formula & symmetry & case & theory & formation energy E$_f$ [eV] \\
\hline
K$_2$Ag$_2$SeTe & P4mm & neutral potassium monovacancy (next to 4 Ag, 4 Se and 1 Te), 24-atom simulation cell, with respect to the elemental phases & PBEsol & 1.99 \\